ZrSnS2Se2 (P-1), Al substituting for Sn, 1 in 4 by MACE-MPA-0+D3(BJ) (machine-learned potential) -> substitution energy -0.66 eV
ScHf2Zr3N6 (C2/m, no. 12) by PET-OMAD-S (machine-learned potential) -> shear modulus (Hill average) 150.2 GPa, Young's modulus (Hill average) 374.4 GPa, Poisson's ratio (Hill average) 0.246, longitudinal speed of sound in a polycrystal 6.992 km/s, transverse speed of sound in a polycrystal 4.057 km/s, elastic Debye temperature 593.5 K
ordered Rb0.5K0.5IO3 (Pm, no. 6), neutral H in an interstitial position (H_i), 30-atom cell, μi = μi(pure element) by r2SCAN+D3(BJ)-ATM -> formation energy 2.40 eV
ordered Hf2CSi0.5Ge0.5 (P-6m2, no. 187) by DFT (r2SCAN) -> density of states within about 0.2 eV of the Fermi level 0.324 states/eV per atom
AgSn4 (P4/nbm, no. 125) by PET-MAD-S 1.6 (machine-learned potential) -> lowest optical phonon at the zone centre (negative if imaginary) 28.63 cm⁻¹
Sr2V2O7, (110) film, about 12 Å thick (on the ordered crystal's own axes), with S for the outermost O by hybrid DFT (HSE06) -> electron affinity 3.59 eV
ScGa11Ge6O30 (P1, no. 1) by r2SCAN+rVV10 -> mean electron effective mass 0.30 electron masses
ordered Hf0.25Zr0.75O2 (C222, no. 21), Sc atom occupying a Zr lattice site (ScZr) (site 1 of 2), site fraction 1/12 by r2SCAN+D3(BJ)-ATM -> theoretical widest gap near the Fermi level 4.513 eV, theoretical gap between filled and empty levels 0.000 eV
ordered SnMoS2.5Se1.5 (Cm, no. 8), two-dimensional (2D) nanosheet, 1-layer by r2SCAN+D3(BJ) (remark: doubtful) -> electron affinity 5.17 eV
Ta3Nb4 (I4/mmm), (110) surface, 7.0 Å film by r2SCAN+SOC -> work function 4.74 eV
CaAuAl (P4/nmm, no. 129) by DFT (r2SCAN) -> density of states within about 0.2 eV of the Fermi level 0.474 states/eV per atom
Mg5Ag5Zn2 (C2/m), Sn substituting for Zn, 1 in 6 by DFT (r2SCAN) -> lattice constant a 7.986 Å, lattice constant b 4.598 Å, lattice constant c 12.34 Å, mean distance from the doped site to its 11 nearest neighbours 2.995 Å, change in volume per atom 1.940 %
Ba2Ag6In (P-3m1) by DFT (PBEsol) -> density of states within about 0.2 eV of the Fermi level 0.472 states/eV per atom
IrB3 (P63/mmc, no. 194), neutral vacant Ir site (VIr), periodic cell with 32 atoms by optB88-vdW -> density of states within about 0.4 eV of the Fermi level 0.317 states/eV per atom
Y2Cu3InGa4 (P-4m2, no. 115), neutral In on the Y site (InY), periodic cell with 30 atoms by hybrid DFT (HSE06) -> density of states within about 0.4 eV of the Fermi level 0.296 states/eV per atom
Nb6FeSn (Pm-3, no. 200) by DFT (LDA) -> density of states within about 0.4 eV of the Fermi level 1.083 states/eV per atom